Relaxed structures from a DFT study of SiH3SiHSiH3 adsorbed on Ru/Si-terminated CsCl-type RuSi(110) precovered with 7.2 Cl per nm²

They can include metastable forms and reference structures, such as a clean host or a free molecule. Learned potentials proposed many of the starting structures, and made any amorphous part.

A slab (Cl7H7Ru32Si35), relaxed in rev-vdW-DF2 with the first 32 atoms held:
81
Lattice="10.1525 0 0 -3.3842 9.5719 0 0 0 25" pbc="T T F"
Ru 0.846 1.196 6
Si 3.384 1.196 6
Ru 5.922 1.196 6
Si 8.46 1.196 6
Si 0 3.59 6
Ru 2.538 3.59 6
Si 5.076 3.59 6
Ru 7.614 3.59 6
Ru -0.846 5.982 6
Si 1.692 5.982 6
Ru 4.23 5.982 6
Si 6.768 5.982 6
Si -1.692 8.375 6
Ru 0.846 8.375 6
Si 3.384 8.375 6
Ru 5.922 8.375 6
Si 0 0 8.072
Ru 2.538 0 8.072
Si 5.076 0 8.072
Ru 7.614 0 8.072
Ru -0.846 2.393 8.072
Si 1.692 2.393 8.072
Ru 4.23 2.393 8.072
Si 6.768 2.393 8.072
Si -1.692 4.786 8.072
Ru 0.846 4.786 8.072
Si 3.384 4.786 8.072
Ru 5.922 4.786 8.072
Ru -2.538 7.179 8.072
Si 0 7.179 8.072
Ru 2.538 7.179 8.072
Si 5.076 7.179 8.072
Ru 5.931 1.181 10.044
Ru 2.579 3.593 10.036
Ru 0.815 1.183 10.089
Ru 7.611 3.637 10.061
Si 1.676 5.931 10.15
Ru -0.827 5.995 10.116
Ru 4.27 5.977 10.09
Si 6.773 5.994 10.142
Ru 0.809 8.442 10.134
Ru 5.948 8.385 10.148
Si 3.371 1.237 10.204
Si 8.379 1.239 10.239
Si 0.018 3.528 10.198
Si 5.09 3.526 10.209
Si -1.65 8.414 10.228
Si 3.341 8.369 10.168
Ru 0.953 4.588 12.116
Si 8.439 4.73 12.116
Ru 2.426 7.114 12.067
Si 5.033 7.201 12.089
Si 10.058 0.127 12.155
Ru 4.318 2.34 12.175
Ru 9.136 2.438 12.209
Ru 5.898 4.822 12.214
Ru 4.146 9.511 12.197
Ru 2.397 0.114 12.317
Ru -2.439 7.082 12.257
Si 1.685 9.545 12.282
Si 3.386 4.773 12.359
Si -0.004 6.872 12.456
Si 1.678 2.378 13.047
Si 6.737 2.454 12.965
H 5.705 4.83 13.907
Si -2.349 8.665 14.068
H 6.423 9.367 14.052
Cl 3.24 6.091 14.267
Si 6.809 6.077 14.271
Cl 0.668 9.209 14.311
Cl 0.188 5.599 14.378
Cl -0.052 2.296 14.541
Cl 3.27 2.721 14.579
Cl 4.209 9.164 14.551
Cl 6.636 2.561 15.077
H 5.841 6.817 15.136
H 7.729 5.34 15.175
Si -1.883 8.773 16.384
H 2.063 0.552 16.661
H -0.926 7.697 16.764
H 6.96 8.589 17.07

A slab (Cl7H7Ru32Si35), relaxed in rev-vdW-DF2 with the first 32 atoms held:
81
Lattice="10.1525 0 0 -3.3842 9.5719 0 0 0 25" pbc="T T F"
Ru 0.846 1.196 6
Si 3.384 1.196 6
Ru 5.922 1.196 6
Si 8.46 1.196 6
Si 0 3.59 6
Ru 2.538 3.59 6
Si 5.076 3.59 6
Ru 7.614 3.59 6
Ru -0.846 5.982 6
Si 1.692 5.982 6
Ru 4.23 5.982 6
Si 6.768 5.982 6
Si -1.692 8.375 6
Ru 0.846 8.375 6
Si 3.384 8.375 6
Ru 5.922 8.375 6
Si 0 0 8.072
Ru 2.538 0 8.072
Si 5.076 0 8.072
Ru 7.614 0 8.072
Ru -0.846 2.393 8.072
Si 1.692 2.393 8.072
Ru 4.23 2.393 8.072
Si 6.768 2.393 8.072
Si -1.692 4.786 8.072
Ru 0.846 4.786 8.072
Si 3.384 4.786 8.072
Ru 5.922 4.786 8.072
Ru -2.538 7.179 8.072
Si 0 7.179 8.072
Ru 2.538 7.179 8.072
Si 5.076 7.179 8.072
Ru 5.943 1.224 10.035
Ru 0.835 8.358 10.03
Ru 5.887 8.388 10.046
Ru 0.854 1.205 10.057
Ru 2.532 3.579 10.065
Ru 7.63 3.61 10.125
Ru -0.826 5.945 10.091
Ru 4.235 5.991 10.055
Si 6.748 6.012 10.142
Si 3.453 1.152 10.238
Si 8.434 1.171 10.239
Si 0.021 3.575 10.158
Si 5.053 3.553 10.236
Si 1.715 6.021 10.233
Si -1.65 8.419 10.205
Si 3.322 8.422 10.236
Si 1.772 2.327 12.066
Si 8.426 4.841 12.055
Si 5.028 7.244 12.069
Ru 7.55 7.217 12.123
Ru 7.542 0.056 12.205
Ru -0.738 2.297 12.239
Ru 4.31 2.342 12.2
Ru 0.944 4.727 12.231
Ru 5.801 4.853 12.214
Ru 2.461 7.229 12.198
Ru -0.778 9.507 12.19
Si 6.783 2.421 12.802
Si -0.024 7.151 12.811
Si 1.684 9.568 12.899
Si 3.384 4.788 12.967
Si 6.753 9.498 12.986
H -0.52 2.236 13.901
H 1.049 4.538 13.895
H 5.771 4.961 13.89
Si -0.661 4.021 14.013
Si 7.377 5.765 14.023
Cl 1.601 0.297 14.523
Cl 3.581 3.148 14.522
Cl 3.177 6.415 14.524
Cl 5.14 9.202 14.545
Cl 5.074 0.004 15.015
Cl 6.977 2.673 14.975
Cl -0.184 6.912 14.996
H -0.464 3.913 15.481
Si 6.977 5.962 16.342
H 5.608 5.44 16.619
H 7.075 7.41 16.678
H 8.009 5.174 17.072

A slab (Cl7H7Ru32Si35), relaxed in rev-vdW-DF2 with the first 32 atoms held:
81
Lattice="10.1525 0 0 -3.3842 9.5719 0 0 0 25" pbc="T T F"
Ru 0.846 1.196 6
Si 3.384 1.196 6
Ru 5.922 1.196 6
Si 8.46 1.196 6
Si 0 3.59 6
Ru 2.538 3.59 6
Si 5.076 3.59 6
Ru 7.614 3.59 6
Ru -0.846 5.982 6
Si 1.692 5.982 6
Ru 4.23 5.982 6
Si 6.768 5.982 6
Si -1.692 8.375 6
Ru 0.846 8.375 6
Si 3.384 8.375 6
Ru 5.922 8.375 6
Si 0 0 8.072
Ru 2.538 0 8.072
Si 5.076 0 8.072
Ru 7.614 0 8.072
Ru -0.846 2.393 8.072
Si 1.692 2.393 8.072
Ru 4.23 2.393 8.072
Si 6.768 2.393 8.072
Si -1.692 4.786 8.072
Ru 0.846 4.786 8.072
Si 3.384 4.786 8.072
Ru 5.922 4.786 8.072
Ru -2.538 7.179 8.072
Si 0 7.179 8.072
Ru 2.538 7.179 8.072
Si 5.076 7.179 8.072
Ru 5.963 1.2 10.036
Ru 5.931 8.359 10.044
Ru 0.843 1.243 10.061
Si 5.061 3.538 10.15
Si 0.004 3.601 10.141
Ru 2.557 3.603 10.116
Ru 7.654 3.583 10.09
Ru -0.821 5.992 10.147
Ru 4.193 6.049 10.135
Ru 0.815 8.362 10.089
Si 3.402 1.135 10.197
Si 8.474 1.133 10.209
Si 1.733 6.021 10.227
Si 6.725 5.976 10.168
Si -1.773 8.418 10.239
Si 3.371 8.415 10.204
Ru 4.337 2.196 12.115
Si 1.671 2.338 12.116
Ru 5.811 4.722 12.067
Si 8.418 4.808 12.089
Ru 2.369 0.046 12.209
Ru 9.282 2.427 12.214
Ru 7.531 7.118 12.197
Si -0.094 7.305 12.155
Ru 4.318 9.518 12.174
Ru 0.942 4.69 12.256
Si 5.071 7.154 12.281
Ru 2.397 7.292 12.317
Si 6.77 2.38 12.36
Si 3.379 4.482 12.45
Si 10.121 0.06 12.965
Si 1.679 9.557 13.047
H 9.09 2.434 13.907
Si 1.036 6.271 14.068
H -0.343 6.976 14.057
Si 0.04 3.683 14.27
Cl 6.624 3.698 14.267
Cl 4.054 6.815 14.309
Cl 3.572 3.209 14.375
Cl -0.049 9.475 14.541
Cl 6.657 0.328 14.579
Cl 7.595 6.769 14.551
Cl 10.023 0.167 15.077
H -0.928 4.421 15.137
H 0.962 2.947 15.173
Si 1.508 6.372 16.384
H 2.064 7.724 16.666
H 2.47 5.298 16.756
H 0.2 6.18 17.073

A slab (Cl7H7Ru32Si35), relaxed in rev-vdW-DF2 with the first 32 atoms held:
81
Lattice="10.1525 0 0 -3.3842 9.5719 0 0 0 25" pbc="T T F"
Ru 0.846 1.196 6
Si 3.384 1.196 6
Ru 5.922 1.196 6
Si 8.46 1.196 6
Si 0 3.59 6
Ru 2.538 3.59 6
Si 5.076 3.59 6
Ru 7.614 3.59 6
Ru -0.846 5.982 6
Si 1.692 5.982 6
Ru 4.23 5.982 6
Si 6.768 5.982 6
Si -1.692 8.375 6
Ru 0.846 8.375 6
Si 3.384 8.375 6
Ru 5.922 8.375 6
Si 0 0 8.072
Ru 2.538 0 8.072
Si 5.076 0 8.072
Ru 7.614 0 8.072
Ru -0.846 2.393 8.072
Si 1.692 2.393 8.072
Ru 4.23 2.393 8.072
Si 6.768 2.393 8.072
Si -1.692 4.786 8.072
Ru 0.846 4.786 8.072
Si 3.384 4.786 8.072
Ru 5.922 4.786 8.072
Ru -2.538 7.179 8.072
Si 0 7.179 8.072
Ru 2.538 7.179 8.072
Si 5.076 7.179 8.072
Ru 0.832 1.201 10.025
Ru 5.993 1.22 10.047
Ru 2.55 3.583 10.048
Ru 5.877 8.41 10.011
Si 5.072 3.552 10.125
Ru 7.692 3.625 10.146
Ru 4.184 5.991 10.057
Si -1.73 8.392 10.148
Ru 0.863 8.374 10.066
Si 3.382 1.171 10.232
Si 8.499 1.194 10.197
Ru -0.776 5.991 10.231
Si 1.691 5.972 10.179
Si 6.679 6.013 10.185
Si 3.389 8.391 10.213
Si 0.044 3.552 10.25
Ru 4.303 2.334 12.114
Si 3.418 4.696 12.086
Ru 5.81 4.724 12.074
Ru 7.422 7.275 12.056
Ru -0.931 9.548 12.109
Si 6.86 2.29 12.202
Ru -0.718 2.353 12.22
Si 8.269 4.931 12.189
Ru 2.544 7.203 12.234
Ru 4.231 9.555 12.214
Si 10.099 0.055 12.324
Ru 1.063 4.686 12.304
Si -0.017 7.218 12.297
Si 5.021 6.974 12.814
Si 1.532 9.444 12.802
Si 1.908 2.44 12.929
H -0.427 7.026 13.755
H 2.674 7.363 13.899
Si -0.58 4.723 14.121
Cl 5.887 3.078 14.156
Si 1.977 5.799 14.251
Cl -2.341 8.949 14.259
Cl 4.319 9.565 14.566
Cl 9.165 2.668 14.692
Cl 5.423 6.586 14.874
Cl 1.145 9.497 14.882
Cl 2.208 2.392 15.026
H 3.086 5.106 14.959
H 1.193 6.522 15.302
Si -1.156 5.639 16.222
H -1.121 7.124 16.276
H 7.638 5.106 16.529
H -0.163 5.049 17.171

A slab (Cl7H7Ru32Si35), relaxed in rev-vdW-DF2 with the first 32 atoms held:
81
Lattice="10.1525 0 0 -3.3842 9.5719 0 0 0 25" pbc="T T F"
Ru 0.846 1.196 6
Si 3.384 1.196 6
Ru 5.922 1.196 6
Si 8.46 1.196 6
Si 0 3.59 6
Ru 2.538 3.59 6
Si 5.076 3.59 6
Ru 7.614 3.59 6
Ru -0.846 5.982 6
Si 1.692 5.982 6
Ru 4.23 5.982 6
Si 6.768 5.982 6
Si -1.692 8.375 6
Ru 0.846 8.375 6
Si 3.384 8.375 6
Ru 5.922 8.375 6
Si 0 0 8.072
Ru 2.538 0 8.072
Si 5.076 0 8.072
Ru 7.614 0 8.072
Ru -0.846 2.393 8.072
Si 1.692 2.393 8.072
Ru 4.23 2.393 8.072
Si 6.768 2.393 8.072
Si -1.692 4.786 8.072
Ru 0.846 4.786 8.072
Si 3.384 4.786 8.072
Ru 5.922 4.786 8.072
Ru -2.538 7.179 8.072
Si 0 7.179 8.072
Ru 2.538 7.179 8.072
Si 5.076 7.179 8.072
Ru 5.919 1.176 10.014
Ru 7.662 3.588 10.042
Ru 0.879 1.231 10.076
Si 0 3.582 10.146
Ru 2.578 3.61 10.123
Si 6.754 5.955 10.134
Ru 0.795 8.361 10.089
Ru 5.931 8.412 10.07
Si 3.433 1.152 10.233
Si 8.407 1.175 10.192
Si 5.118 3.507 10.192
Ru -0.798 5.957 10.15
Si 1.707 6.005 10.219
Ru 4.19 6.057 10.163
Si -1.738 8.406 10.199
Si 3.331 8.416 10.196
Si 1.737 2.359 12.1
Ru 5.948 4.716 12.065
Ru 7.5 7.145 12.098
Si -0.083 7.31 12.143
Ru 7.538 0.011 12.161
Ru 4.361 2.263 12.177
Ru 9.27 2.381 12.167
Si 8.439 4.754 12.191
Si 5.065 7.184 12.168
Ru 2.414 0.021 12.252
Si 3.395 4.568 12.343
Ru 0.899 4.655 12.286
Ru 2.368 7.203 12.294
Si 6.652 9.484 12.54
Si 6.795 2.38 12.857
Si 1.69 9.531 12.999
H -0.775 2.25 13.881
Si 1.018 6.227 14.136
Cl 7.502 5.869 14.244
Cl 4.07 6.742 14.175
Si 0.257 3.48 14.284
H -0.292 7 14.305
Cl 3.812 3.427 14.351
Cl 5.546 9.404 14.452
Cl -1.282 9.548 14.604
Cl 6.899 2.636 14.954
H 1.236 2.65 15.035
Cl 1.861 9.376 15.103
H -0.648 4.125 15.286
Si 1.66 6.013 16.42
H 2.014 4.589 16.689
H 2.797 6.901 16.775
H 0.431 6.392 17.173

A slab (Cl7H7Ru32Si35), relaxed in rev-vdW-DF2 with the first 32 atoms held:
81
Lattice="10.1525 0 0 -3.3842 9.5719 0 0 0 25" pbc="T T F"
Ru 0.846 1.196 6
Si 3.384 1.196 6
Ru 5.922 1.196 6
Si 8.46 1.196 6
Si 0 3.59 6
Ru 2.538 3.59 6
Si 5.076 3.59 6
Ru 7.614 3.59 6
Ru -0.846 5.982 6
Si 1.692 5.982 6
Ru 4.23 5.982 6
Si 6.768 5.982 6
Si -1.692 8.375 6
Ru 0.846 8.375 6
Si 3.384 8.375 6
Ru 5.922 8.375 6
Si 0 0 8.072
Ru 2.538 0 8.072
Si 5.076 0 8.072
Ru 7.614 0 8.072
Ru -0.846 2.393 8.072
Si 1.692 2.393 8.072
Ru 4.23 2.393 8.072
Si 6.768 2.393 8.072
Si -1.692 4.786 8.072
Ru 0.846 4.786 8.072
Si 3.384 4.786 8.072
Ru 5.922 4.786 8.072
Ru -2.538 7.179 8.072
Si 0 7.179 8.072
Ru 2.538 7.179 8.072
Si 5.076 7.179 8.072
Ru 5.909 8.368 10.011
Ru 0.863 1.23 10.069
Ru 5.948 1.175 10.121
Si -0.006 3.546 10.142
Si 1.678 6.007 10.137
Ru 4.178 5.979 10.11
Si 6.711 6.01 10.128
Ru 0.8 8.364 10.103
Si 3.383 1.145 10.19
Si 8.515 1.122 10.235
Ru 2.565 3.57 10.17
Si 5.078 3.571 10.197
Ru 7.599 3.612 10.168
Ru -0.82 5.936 10.153
Si -1.8 8.382 10.193
Si 3.418 8.381 10.195
Si 6.83 2.324 12.126
Si 1.667 2.39 12.14
Si 3.377 4.869 12.108
Ru 7.442 7.093 12.113
Si -0.116 7.303 12.102
Ru 2.346 0.015 12.245
Ru -0.842 2.39 12.23
Si -1.517 4.724 12.19
Ru 4.418 9.422 12.214
Ru 4.328 2.132 12.324
Ru 5.759 4.743 12.268
Ru 0.922 4.778 12.3
Ru 2.448 7.259 12.263
Si 5.446 0.064 12.678
Si 4.935 7.062 12.939
Si 6.79 9.385 13.031
H 0.716 4.459 13.94
H 2.411 7.446 13.936
H -0.751 9.22 13.87
Cl 7.602 5.385 14.029
Si 4.64 3.626 14.169
Si 3.185 1.245 14.278
Si 1.426 6.067 14.268
Cl 6.76 0.243 14.517
Cl 9.207 2.622 14.601
H 3.442 4.239 14.802
H 2.076 2.005 14.938
Cl 4.892 6.803 15.057
Cl -3.205 9.24 15.126
H 3.979 0.612 15.374
H 2.309 5.593 15.354
Cl -0.06 7.034 15.374
Cl 5.818 3.251 15.829

A slab (Cl7Ru32Si32), relaxed in rev-vdW-DF2 with the first 32 atoms held:
71
Lattice="10.1525 0 0 -3.3842 9.5719 0 0 0 25" pbc="T T F"
Ru 0.846 1.196 6
Si 3.384 1.196 6
Ru 5.922 1.196 6
Si 8.46 1.196 6
Si 0 3.59 6
Ru 2.538 3.59 6
Si 5.076 3.59 6
Ru 7.614 3.59 6
Ru -0.846 5.982 6
Si 1.692 5.982 6
Ru 4.23 5.982 6
Si 6.768 5.982 6
Si -1.692 8.375 6
Ru 0.846 8.375 6
Si 3.384 8.375 6
Ru 5.922 8.375 6
Si 0 0 8.072
Ru 2.538 0 8.072
Si 5.076 0 8.072
Ru 7.614 0 8.072
Ru -0.846 2.393 8.072
Si 1.692 2.393 8.072
Ru 4.23 2.393 8.072
Si 6.768 2.393 8.072
Si -1.692 4.786 8.072
Ru 0.846 4.786 8.072
Si 3.384 4.786 8.072
Ru 5.922 4.786 8.072
Ru -2.538 7.179 8.072
Si 0 7.179 8.072
Ru 2.538 7.179 8.072
Si 5.076 7.179 8.072
Ru 5.948 1.221 10.033
Ru 0.819 8.351 10.033
Ru 0.865 1.212 10.05
Ru 2.555 3.566 10.053
Ru 7.615 3.58 10.133
Ru -0.847 5.992 10.133
Ru 4.213 6.007 10.053
Ru 5.903 8.36 10.05
Si 3.448 1.165 10.213
Si 8.49 1.153 10.215
Si 0.015 3.574 10.194
Si 5.059 3.606 10.194
Si 1.709 5.965 10.194
Si 6.752 5.997 10.193
Si -1.722 8.419 10.214
Si 3.32 8.406 10.213
Si 1.676 2.388 12.129
Ru 0.935 4.742 12.139
Si -1.693 4.786 12.097
Ru 5.832 4.83 12.14
Si 5.091 7.184 12.129
Ru 7.545 0.002 12.153
Ru -0.8 2.284 12.161
Ru 4.326 2.368 12.154
Ru 2.442 7.204 12.154
Ru 7.567 7.287 12.161
Ru -0.777 9.57 12.153
Si 6.753 2.315 12.273
Si 0.014 7.258 12.271
Si 3.384 4.786 12.8
Si 5.076 0 12.884
Si -0.001 0 12.956
Cl 7.846 2.956 14.247
Cl -1.082 6.613 14.245
Cl 1.624 0.337 14.501
Cl 3.91 3.252 14.453
Cl 2.856 6.32 14.454
Cl 5.144 9.234 14.502
Cl 5.076 0 14.995
